| crystal | space group | system | expt. | functional | remark | result |
|---|---|---|---|---|---|---|
| BaPbGa2Al2Se8 | P422 | - | - | rVV10 | doubtful: it includes the strain energy of another functional's geometry | energy of mixing from PbGaAlSe4 and BaGaAlSe4 in the P4/nbm structure 2.226 meV/atom |
| PbTaO3 | Pm-3m | - | - | PBEsol | - | volume 13 Å³ per atom |
| Mn2Co4In3Ga3 | I4/mmm | - | - | PBEsol | - | density 9.156 g/cm³; mean distance to the nearest neighbour 2.585 Å; lattice constant a 4.080 Å; lattice constant c 19.60 Å; mean distance from Ga to its 8 nearest neighbours 2.615 Å; mean distance from In to its 8 nearest neighbours 2.614 Å |
| BaO2 | Cmcm | -2.4% uniaxial strain along [010] | unstrained BaO2 (I4/mmm): refractive index = 1.85 (at 589 nm, greatest principal value) | HSE06+BSE | - | binding energy of the lowest direct exciton 1.761 eV; refractive index at 589 nm with excitons 1.901 |